Simulation summary

| crystal | space group | case | method | work function [eV] |
|---|---|---|---|---|
| hexagonal RhCo (10-10) | P63/mmc | slab thickness = 6.8 Å | DFT-PBEsol | 5.04 |